First-principles data

We ran the study of doping limits (r²SCAN+rVV10, against HSE06's band edges) on T2-Al₂MgC₂ and found that its lowest Fermi level attainable by p-type doping, referenced to the VBM is -0.11 eV, its upper limit of the Fermi level under n-type doping, measured down from the CBM is 0.23 eV and its larger of the doping-limit offsets EC − E_lim(n) and E_lim(p) − EV is 0.23 eV.

When AlGa₂Ni₃ in #1 is calculated with DFT (r2SCAN), the V/N is 12.1 Å^3/atom.

When PaB₂C in #65 is calculated with DFT (r2SCAN), the theoretical VBM–CBM gap is 0.00 eV.

We ran DFT (r2SCAN) on Mo₂W₂Ta in #139 and found that its formation energy from the elements is -0.12 eV atom⁻¹.

When Ga₃Ni₄Si in #146 is calculated with DFT (r2SCAN), the calculated density is 8.22 g/cm^3, the signed distance to the hull of all other phases (positive above) is 36 meV/atom, the E_coh is 4.40 eV atom⁻¹ and the DOS at EF is 0.24 per eV per atom.

When MoCuCsO₄ in #82 is calculated with r²SCAN+U, the calculated density is 4.08 g/cm^3 and the signed distance to the hull of all other phases (positive above) is 37 meV/atom.

When BiCu7Sc6O14 in R-3 is calculated with DFT (r2SCAN), the V/N is 13.3 Å^3/atom.

When Pt₃Pa in #194 is calculated with DFT (r2SCAN), the theoretical VBM–CBM gap is 0.00 eV.

When Cs₈S₄H₇Se₃F in #6 is calculated with hybrid DFT (HSE06), the theoretical VBM–CBM gap is 4.35 eV.

We ran DFT (r2SCAN) on Mg₄Ca₅Ge₄ in #87 and found that its calculated density is 3.07 g/cm^3, its signed distance to the hull of all other phases (positive above) is 59 meV/atom, its E_coh is 3.09 eV atom⁻¹ and its DOS at EF is 0.17 per eV per atom.

We ran DFT (r2SCAN) on Ti₂Hf₂C₃As in #194 and found that its calculated density is 9.06 g/cm^3, its signed distance to the hull of all other phases (positive above) is -6 meV/atom, its E_coh is 7.06 eV atom⁻¹ and its DOS at EF is 0.27 per eV per atom.

We ran r²SCAN+U+rVV10 on a (100) slab of CuNaO₂ in #12 and found that its surface energy per unit area is 0.48 J/m2.